Simulation summary

Ba4PdTaO8 [Cmmm]
functional: HSE06
calculated direct band gap: 2.56 eV